DFT-PBEsol run on GeSi₂O₆ (space group No. 21), +0.8% uniaxial deformation along [001] (remark: doubtful) finished: shortest center-to-vertex distance in the Ge coordination polyhedron = 1.749 Å, distance from germanium to the furthest atom in its first coordination sphere = 1.749 Å